crystal & space group & system & theory & remark & result & observed \\
\hline
RbKNb₂O₆ & P4/mmm & - & SevenNet-l3i5 (machine-learned potential) & - & volume 13.6 Å³/atom & - \\
TiO₂-B & - & +1.6% biaxial strain parallel to (001) & GFN1-xTB (tight binding) & - & calculated band gap 2.07 eV & TiO2 (TiO2 (B), C2/m): band gap 3.0 eV (n-type) \\
VMo₃P₄ & Pmm2 & +1% strain applied along the [001] axis & LDA & - & density of states within about 0.2 eV of the Fermi level 0.563 states/eV per atom & - \\
BiSbSe3 & - & sheet, +2.25% biaxial strain in its plane & LDA & - & ionization potential 5.93 eV & - \\
ReVS₄ & P-6m2 & - & LDA (VWN) & - & density of states within about 0.2 eV of the Fermi level 0.872 states/eV per atom & - \\
RuCoPtNi & P4mm & - & SevenNet-0 (machine-learned potential) & - & volume 12.6 Å³/atom & - \\
Ca2WMoO8 & C2 & -3.6% uniaxial strain along [010] & PBE & - & volume 14.0 Å³/atom & - \\
VMoC₂ & P4/mmm & - & PBE & - & density of states within about 0.2 eV of the Fermi level 0.573 states/eV per atom; mean Fermi velocity 5.240 10⁵ m/s & - \\
In₅PAs₄ & I-4 & -2% biaxial strain parallel to (001) & SevenNet-0 (machine-learned potential) & - & volume 28.3 Å³/atom & - \\
Cu₂CdSnO₄ & P-3m1 & at a pressure of 4 GPa & PBE+U+D3(BJ) & - & density of states within about 0.2 eV of the Fermi level 0.523 states/eV per atom; largest spin moment on one atom 0.003 μB & - \\
InGaAl₂O₆ & R3 & - & MACE-MPA-0 (machine-learned potential) & without LO-TO splitting & highest zone-center phonon 670 cm-1 & - \\
Sc₂InGaN₄ & P2/m & - & PBEsol & - & mean distance from the Ga site to its 6 nearest neighbours 2.209 Å & - \\
Bi₄SeTe₅ & - & sheet, +2.4% in-plane uniaxial strain perpendicular to the shortest lattice vector & PBEsol & - & lattice constant a 4.279 Å; lattice constant b 7.631 Å; mean distance to the nearest neighbour 3.062 Å; height between the outermost atoms 7.423 Å; shortest distance from Te to its first shell of neighbours 3.036 Å; longest distance from Te to its first shell of neighbours 3.203 Å & - \\
Nb₄CN₃ & Pm-3m & - & PET-OMat-S (machine-learned potential) & - & bulk modulus 275 GPa & - \\
KAl₂Ga & F-43m & - & PBEsol & - & bulk modulus 39 GPa & - \\
WMoAl₄ & F222 & - & EAM (force field) & doubtful: it relaxed to a cell whose proportions differ from the given one's by over 8%; without LO-TO splitting & highest zone-center phonon 324 cm-1 & - \\